DFT (r2SCAN) predicts that Cs2AlVTe4 (space group #5) has a volume of 42.2 Å³/atom. TM gives Mg2NiAg3 (space group #166) a density of states within about 0.2 eV of the Fermi level of 0.450 states/eV per atom.